Compound, Space group, System, Theory, Defect formation enthalpy ΔH_f [eV]
SnPt2S2Se4, No. 8, "neutral Se monovacancy (V_Se) (site 1 of 4), vs. pure elements, 36 atoms/cell", MACE-MPA-0+D3(BJ) (machine-learned potential), 1.56
Ag2NiCr2Se6, No. 12, "neutral Se monovacancy (V_Se) (site 2 of 2), vs. pure elements, 33 atoms/cell", r²SCAN, 1.83